Calculated properties

Task: estimate the harmonic transition-state theory on rev-vdW-DF2 result for the reaction Si2H6* → 2 SiH3* on Si-terminated CoSi2(111) precovered with 1.3 iPr-amd per nm² (1.49 nm² cell, iPr-amd: N,N'-diisopropylacetamidinate) (remark: this method missed its lab check on clean surfaces' barriers).
Answer: log10(kf/s⁻¹) at 200 °C 0.2, log10(kf/s⁻¹) at 300 °C 2.1, log10(kf/s⁻¹) at 400 °C 3.4, log₁₀(k_−1/s⁻¹), reverse step, per site with θ = 1 for each reacting adsorbate, T = 300 °C -6.9 and common logarithm of the reaction probability per surface collision from the gas phase at 300 °C, layer blocking not included -10.5